Computed values

Crystal & Symmetry & System & Method & Remark & Result \\
\hline
orthorhombic Lu$_4$Zn$_5$Ge$_6$ & No. 36 & - & r²SCAN & - & minimum zinc–germanium bond distance d$_{min}$ 2.47 Å; smallest germanium–germanium separation d$_{min}$ 2.49 Å; minimum lutetium–germanium bond distance d$_{min}$ 2.83 Å \\
monoclinic KSb(SO$_4$)$_2$ & No. 14 & - & HSE & - & calculated energy band gap 6.0 eV \\
TcSe₃O₄ & Pm, No. 6 & - & r2SCAN+rVV10 & - & energy above hull (E$_{hull}$) 164 meV atom⁻¹; crystal binding energy relative to isolated atoms 4.04 eV atom⁻¹; density ρ 4.05 g cm⁻³ \\
orthorhombic AuSeBr & No. 62 & - & r2SCAN+rVV10 shifted to the HSE06 gap & - & a-axis refractive index at 589 nm 4.59; refractive index n$_b$ at 589 nm 4.81; n$_c$(589 nm) 4.42 \\
monoclinic Y$_6$TeSe$_5$ & No. 12 & - & r2SCAN+rVV10 & - & ⟨V$_{Bader}$⟩(Y) 16.3 Å^3; ⟨V$_{Bader}$⟩(Te) 38.5 Å^3; ⟨V$_{Bader}$⟩(Se) 31.6 Å^3 \\
tetragonal Ho$_5$Ir$_3$ & No. 130 & 193Ir Mössbauer resonance & r²SCAN & - & ⟨δ⟩ relative to Ir metal 2.54 mm/s \\
orthorhombic CaPdCd & No. 62 & - & r²SCAN & - & ε$_1$ at 633 nm -11; ε″(633 nm) 14 \\
orthorhombic Ba$_2$GeN$_2$ & No. 64 & - & r²SCAN & - & DOS at E$_F$ 0.073 per eV per atom \\
tetragonal Ba$_3$Mg$_2$ & No. 123 & - & r²SCAN & - & minimum barium–magnesium bond distance d$_{min}$ 3.78 Å; smallest barium–barium separation d$_{min}$ 4.33 Å \\
Ag5Zn3 & P4/mmm & - & r²SCAN & - & DOS at E$_F$ 0.27 per eV per atom \\
orthorhombic La$_3$CuO & No. 63 & - & r²SCAN & - & main component V$_{zz}$ of the EFG tensor at Cu 3.04 ×10²¹ V/m²; EFG asymmetry (Cu) 0.54; magnitude of the Cu quadrupole coupling constant 16.2 MHz; highest pure quadrupole resonance frequency of copper 8.47 MHz; main component V$_{zz}$ of the EFG tensor at O -0.23 ×10²¹ V/m²; EFG asymmetry (O) 0.47 \\
triclinic K$_2$S$_2$O$_8$ & No. 2 & - & r2SCAN shifted to the HSE06 gap & - & refractive index for 589 nm light polarised at an angle of 32° to the b-axis 1.51; refractive index for 589 nm light polarised at an angle of 46° to the a-axis 1.52; index of refraction at 589 nm for light polarized 30° from the c-axis 1.62 \\
tetragonal Zr$_2$Pd$_9$Au & No. 123 & - & r²SCAN & - & average Bader charge of Zr 1.82 e; average Bader charge of Pd -0.38 e; average Bader charge of Au -0.23 e \\
Bi3SbAs4 & Pm-3m & - & r2SCAN+rVV10 & - & Bi 6s orbital occupancy per atom 1.9; centroid of the occupied Bi 6s PDOS (E$_F$ = 0) -10.93 eV; Bi 6p orbital occupancy per atom 2.6; centroid of the occupied Bi 6p PDOS (E$_F$ = 0) -3.84 eV; Sb 5s orbital occupancy per atom 1.8; centroid of the occupied Sb 5s PDOS (E$_F$ = 0) -8.96 eV \\
EuSi6 & Cmcm & - & r²SCAN & - & average Bader charge of Eu 1.34 e; average Bader charge of Si -0.22 e \\
orthorhombic AgScSnS$_3$ & No. 63 & - & r2SCAN shifted to the HSE06 gap & - & static index of refraction (electronic only) 3.04; ion-clamped dielectric constant 9.23; real refractive index (589 nm) 4.10; Δn (long-wavelength limit) 0.115; birefringence Δn at 589 nm 0.950; direct absorption onset at α = 1 μm⁻¹ 2.06 eV \\
monoclinic Mg$_3$CuGa$_3$ & No. 12 & - & r²SCAN & metallic, and in good metals electrons carry most of the heat & bulk modulus divided by modulus of rigidity 2.23; longitudinal wave velocity 4.76 km/s; shear wave velocity 2.52 km/s; average speed of sound 2.82 km/s; Debye temperature T$_D$ 319 K; minimum lattice thermal conductivity 0.79 W/(m K) \\
BiAuOS & P21 & - & r²SCAN & - & calculated minimum direct band gap 1.49 eV; calculated E$_g$^SOC 1.14 eV \\
Hf3NiAl2C & Fd-3m & - & r²SCAN & metallic, and in good metals electrons carry most of the heat & bulk modulus divided by modulus of rigidity 1.40; longitudinal wave velocity 5.63 km/s; shear wave velocity 3.41 km/s; average speed of sound 3.76 km/s; Debye temperature T$_D$ 451 K; minimum lattice thermal conductivity 1.1 W/(m K) \\
Nb10Si7 & P-31m & - & r²SCAN & - & interband imaginary permittivity ε″ at 0.5 eV 72; interband imaginary permittivity ε″ at 0.75 eV 58; interband imaginary permittivity ε″ at 1 eV 42; interband imaginary permittivity ε″ at 1.25 eV 36; interband imaginary permittivity ε″ at 1.5 eV 31; interband imaginary permittivity ε″ at 2 eV 22 \\
monoclinic Eu$_2$GeS$_4$ & No. 11 & - & r2SCAN shifted to the HSE06 gap & - & static index of refraction (electronic only) 2.36; ion-clamped dielectric constant 5.55; real refractive index (589 nm) 2.69; Δn (long-wavelength limit) 0.159; birefringence Δn at 589 nm 0.313; direct absorption onset at α = 1 μm⁻¹ 1.99 eV \\
tetragonal Sc$_4$CBi$_2$ & No. 139 & - & r²SCAN & - & DOS at E$_F$ 0.72 per eV per atom \\
Au2CuSi & Imm2 & - & r²SCAN & - & minimum copper–silicon bond distance d$_{min}$ 2.34 Å; minimum gold–copper bond distance d$_{min}$ 2.55 Å \\
rhombohedral Rb$_4$CeAc$_3$S$_8$ & No. 166 & - & r2SCAN+rVV10 shifted to the HSE06 gap & - & direct absorption onset at α = 1 μm⁻¹ 5.34 eV; calculated energy difference ΔE (absorption onset minus band gap) 2.02 eV; direct absorption onset at α = 10 μm⁻¹ 5.47 eV; optical absorption coefficient for vertical transitions at a wavelength of 589 nm 0.00 per μm; maximum theoretical PV efficiency for a 0.5-micrometer-thick absorber (direct absorption only) 0.4 % \\